First-principles data

Calculations on an O atom (bonded to 2 In and 1 Zn at 1.90 to 2.10 Å) in amorphous InGaZnO4 quenched at 270 K/ps (pristine, quenched model 5) with r2SCAN with semicore states (remark: such values missed their lab check; a learned potential made the glass; the sign means little, as η is near 1) yield a quadrupole coupling C_Q of ¹⁷O of 5.67 MHz.